DFT results

Within PBEsol, BaCu2GeO4 (No. 164) is found to have a net magnetic moment of 0.07 μB per atom. LiPd3 (No. 221) (in the Pd3Sn lattice) was studied in PBE, where its mean distance to the nearest neighbour equals 2.856 Å and its mean distance from the Li site to its 12 nearest neighbours equals 2.856 Å. ZrSnCa2O6 (No. 225) was studied in LDA (remark: doubtful: it includes the strain energy of another functional's geometry), where its formation energy equals -3.04 eV per atom. Within PBE, AuScSSe (R3m) (remark: doubtful) is found to have a mean electron effective mass of 0.44 electron masses. Sn2GeSi (No. 160) was studied in r2SCAN+rVV10, where its volume equals 27.9 Å³ per atom. Within PBE, GaPtLi2 (No. 216) is found to have a formation energy of -0.65 eV per atom. Within PBEsol, Ti2ZrPb3O9 (No. 6) is found to have a lattice constant a of 5.794 Å, a lattice constant b of 3.962 Å, a lattice constant c of 8.935 Å, a density of 7.993 g/cm³, a mean distance to the nearest neighbour of 2.019 Å and a β of the conventional cell of 105.3 °. Within B3LYP, GaAlN2 (No. 166) is found to have a calculated smallest direct gap of 4.528 eV.